{"compound": "bare C54-TiSi2(001)", "system": "F atom (bonded to B, and to Ti of the surface; one of 2 alike) of intact adsorbed BF3, coverage 0.64 per nm²", "method": "r²SCAN+rVV10", "remark": "the thin slab distorts; the surface is metastable, as it has a lower form", "bonded F–B distance [Å]": 1.49, "adsorbate–surface F–Ti bond length [Å]": 2.20, "vertical distance above the highest heavy atom of the adsorbate-free surface [Å]": 2.0}
{"compound": "interstitial H in amorphous In-Ga-Zn oxide (In:Ga:Zn = 1:4:1)", "system": "mean over 5 sites with 1 Ga around the site", "method": "HSE06", "remark": "a learned potential made the glass; not checked against measurements; in r2SCAN it would probably ionise first at some sites", "lowest barrier for a single H hop between metal atoms, charge state -1 [eV]": 0.98}
{"compound": "monoclinic InGaZnO₄", "space_group": "P2/m, No. 10", "system": "Hf–O complex (Hf_{In}–Oᵢ), ordered cations, ground-state configuration in each charge state", "method": "r2SCAN", "remark": "one charge would lose its carrier to a band; not checked against measurements", "double donor level (2+/+) above E_v [eV]": -0.36, "shift per unit pressure of the (+2/+1) defect level measured from the valence band edge, E_T − E_V [meV/GPa]": -28, "pressure coefficient of E_C − ε(+2/+1) [meV/GPa]": 48}
{"compound": "amorphous oxide with a metal composition of In:Ga:Zn = 1:1:2", "system": "Zn atom (bonded to 4 O; 3.85 Å from the defect) at an O vacancy holding two H (charge +2; as one H on metal and a hydroxyl; the missing O was bonded to 1 In and 3 Zn; nearest metals Zn at 2.0 Å, Zn at 2.0 Å, In at 2.1 Å, Zn at 2.4 Å and Zn at 3.6 Å)", "method": "LAK on r²SCAN geometries", "remark": "such values missed their lab check; a learned potential made the glass", "⁶⁷Zn NQCC (C_Q) [MHz]": 25.9}
{"compound": "initially bare Ru(10-10), after adsorbing 6.5 O per nm²", "system": "reaction O(g) → O(surface), 0.92 nm² cell", "method": "r²SCAN+rVV10", "remark": "this method missed its lab check; r2SCAN+rVV10's magnetism here may be an artefact", "mean reaction energy between zero coverage and this coverage [eV]": -5.69}
{"compound": "Sn substituting for Al at the (101)[010] symmetric tilt grain boundary in θ-CuAl2", "system": "most stable site, one solute atom per 0.92 nm²", "method": "r2SCAN", "remark": "a lower structure of the clean boundary exists", "minimum Sn-Cu distance from the solute [Å]": 2.56, "minimum Sn-Al distance from the solute [Å]": 2.96, "Bader charge on the Sn solute atom [e]": -0.17, "V_Voronoi of the Sn solute [Å3]": 18.8}
{"compound": "amorphous Si₃N₄ with one added Ir atom", "system": "charge state 0, averaged over the lowest-energy site in each cell", "method": "DD-PBE0 on r²SCAN geometries", "remark": "not checked against measurements; a learned potential made the glass; the guest binds to a flaw of the glass in some cells; the glass settled further in some cells", "solution energy referenced to the isolated Ir atom [eV]": -4.30}
{"compound": "gas-phase reaction WOF4(PH3) → WOF4 + PH3", "method": "ωB97M(2)//PBE0-D3(BJ)", "remark": "this method missed its lab check", "bond dissociation enthalpy at 298 K [kJ mol⁻¹]": 47.3}